Within HSE06 ΔSCF on r2SCAN+rVV10 geometries, an O atom (in C2H5OSi; bonded to C and Si) of the adsorbed product of the step O-H* + (O)2Si(OEt)2* → (O)3Si(OEt)* + EtOH (earlier: Si(OEt)4 binds at O-H and loses OEt as EtOH, then the grafted group loses OEt as EtOH to another O-H) on amorphous SiO2 bearing 4.1 OH groups per square nanometer (adsorbate coverage of 0.69 per nm²) (remark: its lab check passed, but had no case like this; one small patch, and a learned potential made the glass; the surface is metastable, as it has a lower form; the product may have lower forms) is found to have an E_B(O 1s) (adsorbate-free surface E_vac = 0, calibrated to one experimental line) of 537.81 eV and an O 1s BE shift from the substrate signal of -0.36 eV.

Within r2SCAN ΔSCF on r2SCAN+rVV10 geometries, a surface O atom (bonded to 2 Hf, and to Mo of the adsorbate; accepting an H bond from O; 0.4 Å below the adsorbate-free surface's top heavy atom) beside intact adsorbed MoO2Cl2 on aminated m-HfO2(001) with 3.8 bridging NH2/nm² and 3.8 bridging OH/nm² (adsorbate coverage of 0.95 per nm²) (remark: its lab check passed, but had no case like this; the surface is metastable, as it has a lower form) is found to have an E_B(O 1s) (adsorbate-free surface E_vac = 0, calibrated to one experimental line) of 535.32 eV, an O 1s BE shift from the substrate signal of 0.61 eV, an O 1s initial-state shift vs. the substrate line of 0.62 eV and a final-state (screening) contribution to the O 1s binding energy shift from the substrate line of -0.01 eV.

A surface O atom (bonded to 2 Al, and to Al of the adsorbate; level with the adsorbate-free surface's top heavy atom) beside intact adsorbed AlMe3 on Al2O3 (amorphous, bare surface) (adsorbate coverage of 0.90 per nm²) was studied in r2SCAN ΔSCF on r2SCAN+rVV10 geometries (remark: its lab check passed, but had no case like this; one small patch, and a learned potential made the glass; at best metastable, as a reacted form is lower), where its E_B(O 1s) (adsorbate-free surface E_vac = 0, calibrated to one experimental line) equals 536.75 eV, its O 1s BE shift from the substrate signal equals -0.12 eV, its O 1s initial-state shift vs. the substrate line equals -0.23 eV and its final-state (screening) contribution to the O 1s binding energy shift from the substrate line equals 0.11 eV.